Within PET-OMat-S (machine-learned potential), La₂InN (lanthanum indium nitride) (space group P6₃/mmc, No. 194) is found to have a shear modulus (Hill average) of 21.32 GPa, a Young's modulus (Hill average) of 56.69 GPa, an elastic constant C11 of 78.60 GPa, an elastic constant C12 of 38.58 GPa, an elastic constant C13 of 42.18 GPa and an elastic constant C33 of 100.6 GPa. Within Stillinger-Weber (force field), Zn7S4Te3 (space group R3m) is found to have a shear modulus (Hill average) of 35.24 GPa, a Young's modulus (Hill average) of 94.91 GPa, an elastic constant C11 of 186.8 GPa, an elastic constant C12 of 93.90 GPa, an elastic constant C13 of 67.77 GPa and an elastic constant C33 of 125.4 GPa. Within PET-OMat-S (machine-learned potential), Sc₃NiCu₂ intermetallic (space group P4/mmm, No. 123) is found to have a shear modulus (Hill average) of 35.92 GPa, a Young's modulus (Hill average) of 95.48 GPa, an elastic constant C11 of 126.5 GPa, an elastic constant C12 of 76.40 GPa, an elastic constant C13 of 77.62 GPa and an elastic constant C33 of 122.0 GPa. Within PBEsol, Sc₂FeRuIn₂ intermetallic (space group Amm2, No. 38) is found to have a shear modulus (Hill average) of 59.98 GPa, a Young's modulus (Hill average) of 154.1 GPa, a Poisson's ratio (Hill average) of 0.285, a longitudinal speed of sound in a polycrystal of 5.103 km/s, a transverse speed of sound in a polycrystal of 2.800 km/s and an elastic Debye temperature of 359.8 K. SiC3O8 (space group C2) was studied in PBEsol, where its shear modulus (Hill average) equals 58.15 GPa, its Young's modulus (Hill average) equals 143.5 GPa, its highest zone-centre vibration of the computed cell equals 1282 cm⁻¹, its Poisson's ratio (Hill average) equals 0.234, its longitudinal speed of sound in a polycrystal equals 7.919 km/s and its transverse speed of sound in a polycrystal equals 4.669 km/s. Ga₃AlSb₃As (space group Pm, No. 6) was studied in PET-OMat-S (machine-learned potential), where its shear modulus (Hill average) equals 29.46 GPa, its Young's modulus (Hill average) equals 73.14 GPa, its highest zone-centre vibration of the computed cell equals 317.3 cm⁻¹, its energy of mixing from Ga3AlAs4 and Ga3AlSb4 in the Pm structure equals 26.38 meV/atom, its Poisson's ratio (Hill average) equals 0.241 and its Vickers hardness (empirical estimate) equals 4.449 GPa. Within SevenNet-0 (machine-learned potential), La₄Ga₂O (lanthanum gallium oxide) (space group I4/mmm, No. 139) is found to have a shear modulus (Hill average) of 12.21 GPa, a Young's modulus (Hill average) of 34.37 GPa, an elastic constant C11 of 117.0 GPa, an elastic constant C12 of 59.06 GPa, an elastic constant C13 of 37.56 GPa and an elastic constant C33 of 77.60 GPa. ordered MgTe₀.₇₅Se₀.₂₅ (space group P4̄3m, No. 215) was studied in r²SCAN, where its shear modulus (Hill average) equals 14.71 GPa, its Young's modulus (Hill average) equals 39.37 GPa, its highest zone-centre vibration of the computed cell equals 293.5 cm⁻¹, its energy of mixing from MgTe and MgSe in the F-43m structure equals 14.54 meV/atom, its Poisson's ratio (Hill average) equals 0.338 and its longitudinal speed of sound in a polycrystal equals 4.054 km/s. TiP2O6F2 (space group P-3) was studied in rVV10, where its shear modulus (Hill average) equals 25.64 GPa, its Young's modulus (Hill average) equals 59.73 GPa, its elastic constant C11 equals 101.7 GPa, its elastic constant C12 equals -10.94 GPa and its elastic constant C13 equals 21.81 GPa. Au₂Ag₃ intermetallic (space group C2/m, No. 12) was studied in MACE-MPA-0 (machine-learned potential), where its shear modulus (Hill average) equals 26.56 GPa, its Young's modulus (Hill average) equals 73.07 GPa, its Poisson's ratio (Hill average) equals 0.376, its longitudinal speed of sound in a polycrystal equals 3.172 km/s, its transverse speed of sound in a polycrystal equals 1.416 km/s and its elastic Debye temperature equals 181.5 K. Within PBEsol, Ga₂STe₂ (space group Imm2, No. 44) is found to have a shear modulus (Hill average) of 18.19 GPa, a Young's modulus (Hill average) of 44.50 GPa, a Poisson's ratio (Hill average) of 0.223, a longitudinal speed of sound in a polycrystal of 3.171 km/s and a transverse speed of sound in a polycrystal of 1.892 km/s. AgCu5 (space group P4/mmm) was studied in MACE-MPA-0 (machine-learned potential), where its shear modulus (Hill average) equals 41.27 GPa, its Young's modulus (Hill average) equals 111.0 GPa, its elastic constant C11 equals 186.5 GPa, its elastic constant C12 equals 67.85 GPa, its elastic constant C13 equals 109.4 GPa and its elastic constant C33 equals 132.4 GPa. Hf₂SnPtS₈ (hafnium tin platinum sulfide) (space group C2/m, No. 12) was studied in MACE-MPA-0 (machine-learned potential), where its shear modulus (Hill average) equals 23.11 GPa, its Young's modulus (Hill average) equals 59.03 GPa, its Poisson's ratio (Hill average) equals 0.277, its longitudinal speed of sound in a polycrystal equals 3.643 km/s, its transverse speed of sound in a polycrystal equals 2.023 km/s and its elastic Debye temperature equals 236.8 K. Within PET-OMat-S (machine-learned potential), Y4MnFeZn2C2 (space group I4/mmm) is found to have a shear modulus (Hill average) of 57.18 GPa, a Young's modulus (Hill average) of 143.4 GPa, a highest zone-centre vibration of the computed cell of 760.6 cm⁻¹, a Poisson's ratio (Hill average) of 0.254, a longitudinal speed of sound in a polycrystal of 5.532 km/s and a transverse speed of sound in a polycrystal of 3.176 km/s. YNi₃Ga₂ intermetallic (space group Cmmm, No. 65) was studied in PET-OMat-S (machine-learned potential), where its shear modulus (Hill average) equals 61.81 GPa, its Young's modulus (Hill average) equals 159.0 GPa, its Poisson's ratio (Hill average) equals 0.286, its longitudinal speed of sound in a polycrystal equals 5.239 km/s, its transverse speed of sound in a polycrystal equals 2.868 km/s and its elastic Debye temperature equals 386.9 K. K₂AcLaSe₄ (potassium actinium lanthanum selenide) (space group P2/m, No. 10) was studied in MACE-MPA-0 (machine-learned potential), where its shear modulus (Hill average) equals 17.51 GPa, its Young's modulus (Hill average) equals 44.03 GPa, its Poisson's ratio (Hill average) equals 0.257, its longitudinal speed of sound in a polycrystal equals 3.406 km/s, its transverse speed of sound in a polycrystal equals 1.947 km/s and its elastic Debye temperature equals 198.5 K. Within PBEsol, Ca₃ZnO₄ (calcium zinc oxide) (space group Cmmm, No. 65) is found to have a shear modulus (Hill average) of 57.00 GPa, a Young's modulus (Hill average) of 148.3 GPa, a Poisson's ratio (Hill average) of 0.301, a longitudinal speed of sound in a polycrystal of 6.983 km/s and a transverse speed of sound in a polycrystal of 3.724 km/s. Within PET-OMat-S (machine-learned potential), Li₃CuCl₄ (lithium copper chloride) (space group R3m, No. 160) is found to have a shear modulus (Hill average) of 9.70 GPa, a Young's modulus (Hill average) of 26.25 GPa, an elastic constant C11 of 47.44 GPa, an elastic constant C12 of 24.98 GPa, an elastic constant C13 of 19.24 GPa and an elastic constant C33 of 47.23 GPa. Zr2CN4 (space group P-3m1) was studied in MACE-MPA-0 (machine-learned potential), where its shear modulus (Hill average) equals 39.20 GPa, its Young's modulus (Hill average) equals 106.6 GPa, its elastic constant C11 equals 196.4 GPa, its elastic constant C12 equals 115.3 GPa, its elastic constant C13 equals 83.12 GPa and its elastic constant C33 equals 187.1 GPa. Cd2HgS2Te (space group Imm2) was studied in PET-OMat-S (machine-learned potential), where its shear modulus (Hill average) equals 14.74 GPa, its Young's modulus (Hill average) equals 39.84 GPa, its Poisson's ratio (Hill average) equals 0.352, its longitudinal speed of sound in a polycrystal equals 3.335 km/s, its transverse speed of sound in a polycrystal equals 1.595 km/s and its elastic Debye temperature equals 172.9 K. AgCu₂Al intermetallic (space group Pmm2, No. 25) was studied in PET-OMat-S (machine-learned potential), where its shear modulus (Hill average) equals 30.16 GPa, its Young's modulus (Hill average) equals 83.13 GPa, its Poisson's ratio (Hill average) equals 0.378, its longitudinal speed of sound in a polycrystal equals 4.452 km/s, its transverse speed of sound in a polycrystal equals 1.972 km/s and its elastic Debye temperature equals 274.8 K. Ba3Sr3P3ICl2 (space group Cm) was studied in PET-OMat-S (machine-learned potential), where its shear modulus (Hill average) equals 14.80 GPa, its Young's modulus (Hill average) equals 37.43 GPa, its highest zone-centre vibration of the computed cell equals 240.9 cm⁻¹, its energy of mixing from BaSrPCl and BaSrPI in the R3m structure equals 13.61 meV/atom, its Poisson's ratio (Hill average) equals 0.265 and its longitudinal speed of sound in a polycrystal equals 3.495 km/s. AlIn₆GaN₈ (aluminum indium gallium nitride) (space group P3m1, No. 156) was studied in PET-OMAD-S (machine-learned potential), where its shear modulus (Hill average) equals 55.22 GPa, its Young's modulus (Hill average) equals 146.5 GPa, its elastic constant C11 equals 213.6 GPa, its elastic constant C12 equals 104.8 GPa, its elastic constant C13 equals 92.46 GPa and its elastic constant C33 equals 259.4 GPa. Na₃AgCl₃Br (space group Pm3̄m, No. 221) was studied in PET-MAD-S 1.6 (machine-learned potential), where its shear modulus (Hill average) equals 14.36 GPa, its Young's modulus (Hill average) equals 37.47 GPa, its elastic constant C11 equals 60.85 GPa, its elastic constant C12 equals 17.47 GPa, its elastic constant C44 equals 10.84 GPa and its highest zone-centre vibration of the computed cell equals 207.8 cm⁻¹. Within GFN1-xTB (tight binding), W₂Zr₂S₇Se (space group P3m1, No. 156) (remark: doubtful: it relaxed to a cell whose proportions differ from the given one's by over 8%) is found to have a shear modulus (Hill average) of 23.66 GPa, a Young's modulus (Hill average) of 62.30 GPa, an elastic constant C11 of 143.8 GPa, an elastic constant C12 of 55.38 GPa and an elastic constant C13 of 18.10 GPa. WCo₃Si₄ (tungsten cobalt silicide) (space group R3, No. 146) was studied in PET-OMat-S (machine-learned potential), where its shear modulus (Hill average) equals 82.81 GPa, its Young's modulus (Hill average) equals 216.7 GPa, its elastic constant C11 equals 292.3 GPa, its elastic constant C12 equals 120.8 GPa, its elastic constant C13 equals 141.5 GPa and its elastic constant C33 equals 302.4 GPa. Ti₄O (titanium oxide) (space group Pm3̄m, No. 221) was studied in MACE-MPA-0 (machine-learned potential), where its shear modulus (Hill average) equals 51.71 GPa, its Young's modulus (Hill average) equals 138.3 GPa, its elastic constant C11 equals 179.4 GPa, its elastic constant C12 equals 122.4 GPa, its elastic constant C44 equals 76.94 GPa and its Poisson's ratio (Hill average) equals 0.337. Within SevenNet-l3i5 (machine-learned potential), Zr₂GeN (space group P6₃/mmc, No. 194) is found to have a shear modulus (Hill average) of 64.14 GPa, a Young's modulus (Hill average) of 172.2 GPa, an elastic constant C11 of 268.3 GPa, an elastic constant C12 of 148.5 GPa, an elastic constant C13 of 144.5 GPa and an elastic constant C33 of 232.7 GPa. Hf₂SiGeO₈ (space group I4̄m2, No. 119) was studied in PBEsol, where its shear modulus (Hill average) equals 100.3 GPa, its Young's modulus (Hill average) equals 262.0 GPa, its highest zone-centre vibration of the computed cell equals 978.2 cm⁻¹, its energy of mixing from HfSiO4 and HfGeO4 in the I41/amd structure equals 6.352 meV/atom, its Poisson's ratio (Hill average) equals 0.306 and its longitudinal speed of sound in a polycrystal equals 7.013 km/s. Lu₂ZrRh intermetallic (space group P4/mmm, No. 123) was studied in PET-OMat-S (machine-learned potential), where its shear modulus (Hill average) equals 35.03 GPa, its Young's modulus (Hill average) equals 92.05 GPa, its elastic constant C11 equals 127.5 GPa, its elastic constant C12 equals 63.83 GPa, its elastic constant C13 equals 64.18 GPa and its elastic constant C33 equals 106.1 GPa. Within Stillinger-Weber (force field), Hg2Zn3S4Se (space group R3m) is found to have a shear modulus (Hill average) of 26.81 GPa, a Young's modulus (Hill average) of 72.35 GPa, an elastic constant C11 of 116.2 GPa, an elastic constant C12 of 61.40 GPa, an elastic constant C13 of 59.55 GPa and an elastic constant C33 of 126.0 GPa. Within PET-MAD-S 1.6 (machine-learned potential), CsRbCaBr₄ (cesium rubidium calcium bromide) (space group I4mm, No. 107) is found to have a shear modulus (Hill average) of 6.65 GPa, a Young's modulus (Hill average) of 17.42 GPa, an elastic constant C11 of 35.16 GPa, an elastic constant C12 of 5.03 GPa, an elastic constant C13 of 6.82 GPa and an elastic constant C33 of 29.47 GPa.